Computed values

ReWMo2O12 (Imm2)
functional: r²SCAN
calculated band gap: 0.0 eV

MnCoSe (F-43m)
functional: DFT-LDA
calculated band gap: 0.0 eV

BeZnS2 (P3m1), -3% (0001) biaxial strain
functional: MACE-MPA-0 (machine-learned potential)
energy relative to the unstrained cell: 16.97 meV/atom
mean in-plane stress, positive in tension: -5.518 GPa

SiSn (Fmmm)
functional: GFN1-xTB (tight binding)
remark: doubtful: it relaxed to a cell whose proportions differ from the given one's by over 8%
volume: 28 Å³/atom

LuFeCrO4 (R3m), [0001] axis strained by +3.6%, remaining dimensions unchanged
functional: GGA-PBE
mean distance to the nearest neighbour: 2.044 Å
shortest distance from O to its first shell of neighbours: 1.989 Å
longest distance from O to its first shell of neighbours: 2.086 Å

SiCO4 (C222_1), [001] axis strained by -3.6%, remaining dimensions unchanged
functional: PBE+D3
electron effective mass: 0.58 m_e

NaLiNi2O4 (P2/m)
functional: GGA-PBE
formation energy: -1.2 eV/atom

BaN2 (barium diazenide) (C2/c), uniaxially strained by -3.6% along [100]
functional: GGA-PBEsol
density of states within about 0.2 eV of the Fermi level: 0.479 states/eV per atom
energy relative to the unstrained cell: 3.501 meV/atom
uniaxial stress, positive in tension: -1.711 GPa